Computed values

compound; space group; system; functional; remark; result
intermetallic MgAuAg₃ (110) surface; Cmcm; 7.9 Å thick layer; r2SCAN+SOC; -; DOS near EF (about ±0.2 eV) 0.295 states/eV per atom
In₃Al₃As₂Sb₄; Cm; -; HSE06; -; formation energy from the elements -0.27 eV per atom
MnPt3; P63/mmc; (0001) surface, 9.0 Å film; HSEsol; -; "DOS near EF (about ±0.2 eV) 0.522 states/eV per atom; spin polarization near the Fermi level -8.46 %; largest single-site spin moment (m_max) 4.431 μ_B"
intermetallic Au₃Ag₂In₂; C2/m; -; MS-PBEl; -; DOS near EF (about ±0.2 eV) 0.266 states/eV per atom
Cd₃SSeTe (101̄0) surface; P6₃mc; 11.3 Å thick layer; HSE06; -; E_vac − E_CBM 4.09 eV
In₂PAs; Cm; Fe-for-In substitution (site 1 of 8), 1/16 substitution; PBEsol; doubtful: it relaxed to a cell whose proportions differ from the given one's by over 8%; substitution energy E_sub 1.64 eV
kotulskite (PdTe); P63/mmc; (10-10) surface, 7.2 Å film; r2SCAN; -; vacuum work function 4.87 eV
V2CAs2; R-3m; sheet, 2 layers; LDA; -; DOS near EF (about ±0.2 eV) 0.699 states/eV per atom
HfV₃In₂C₂ (hafnium vanadium indium carbide); P3m1; Ti-for-vanadium substitution (site 3 of 3), 1/12 substitution; mBEEF; doubtful: it includes the strain energy of another functional's geometry; substitution energy E_sub -0.84 eV
W₂SeTe₃; P2/m; 2D sheet, 1L; r2SCAN+rVV10; -; "average nearest-neighbour interatomic distance 2.627 angstrom; distance between the outermost atomic planes 3.679 angstrom; a-axis length 3.476 angstrom; length of lattice vector b 6.015 angstrom"
Pb₅CdS₃Se₃; Pmm2; neutral Cd interstitial, supercell of 24 atoms; r2SCAN+rVV10; -; calculated HOMO-LUMO gap 0.000 eV
intermetallic Mg₄AlSn (101) surface; P4/mmm; 7.7 Å thick layer; PET-MAD-S 1.6 (machine-learned potential); -; specific surface energy 0.52 J m-2
Pd8CuIn2; C2/m; -; SevenNet-l3i5 (machine-learned potential); without LO-TO splitting; highest phonon wavenumber at q = 0 (without LO–TO splitting) 183 cm-1
LaAl₃O₆ (lanthanum aluminum oxide); C2/c; (001) surface plane, 8.2 Å thick layer; PBEsol; -; specific surface energy 1.61 J m-2
intermetallic Sr₃In₂Sn₂; Immm; -; PBEsol; -; Debye temperature from elastic constants 214.9 K
intermetallic Mg₆AgAl; I4/mmm; -; r2SCAN; -; "a-axis length 4.480 angstrom; c lattice constant 16.45 angstrom; ρ 2.822 g/cm3; average nearest-neighbour interatomic distance 2.970 angstrom; shortest nearest-neighbor distance 2.904 angstrom"